Simulation summary

CdBH5 in #15 | HSE06 hybrid DFT | calculated band gap 3.56 eV
Ba3SrNi4O8 in #44, uniaxial strain ε = +0.5% along [001] | r2SCAN meta-GGA | calculated band gap 0.78 eV
Mn2CoGe in P4/mmm, -3% biaxial strain in the (001) plane | DFT-LDA | calculated band gap 0.00 eV
Hf3Zr3Ru4Ir2 in P4/mmm | DFT (PBEsol) | calculated band gap 0.00 eV